orthorhombic Ba3 O1 Si1 (Imma), H_{O} center, 1 out of 6 / r2SCAN+D3(BJ) / substitution energy: 5.33 eV
orthorhombic Al8 Co4 Sc1 (Immm), Pb_{Al} center (next to 5 Al, 4 Co and 1 Sc), 1 out of 16 / SOGGA (remark: doubtful: it includes the strain energy of another functional's geometry) / substitution energy: 1.72 eV
Nb6IrSn (Pm-3), Zn substituting for Sn, 1 in 4 / PBEsol / substitution energy: 0.29 eV
trigonal Co2 Ni1 Si5 V1 (P3m1), As_{Si} center (site 1 of 5), 1 out of 20 / PBEsol / substitution energy: 0.83 eV
BaIr2B2 (I4/mmm), C substituting for B, 1 in 10 / r2SCAN / substitution energy: 1.76 eV
monoclinic Ir1 P2 (P2_1/c), Ru_{Ir} center, 1 out of 12 / vdW-DF-cx (remark: doubtful: it includes the strain energy of another functional's geometry) / substitution energy: 0.86 eV
rhombohedral Hf3 N8 Sc5 (R-3m), F_{N} center (next to 2 Hf and 4 Sc), 1 out of 16 / PBEsol / substitution energy: 0.15 eV
Mg2Rh (P-62m), Ag substituting for Mg (12-fold site), 1 in 18 / rVV10 (remark: doubtful: it includes the strain energy of another functional's geometry) / substitution energy: 0.66 eV